{"compound": "monoclinic Cu3AsTe2Se2", "space_group": "C2", "system": "uniaxial strain ∥ [001]: +1%", "method": "r2SCAN meta-GGA", "lattice parameter a [Å]": 12.77, "length of lattice vector b [Å]": 5.755, "lattice constant c [Å]": 5.836, "mass per unit volume [g cm⁻³]": 5.890, "mean nearest-neighbour distance [Å]": 2.438, "shortest As nearest-neighbour distance [Å]": 2.498}
{"compound": "BaCaLaNbO6", "space_group": "I-4", "method": "BEEF-vdW", "highest Γ-point phonon frequency of the simulation cell [cm-1]": 733.2}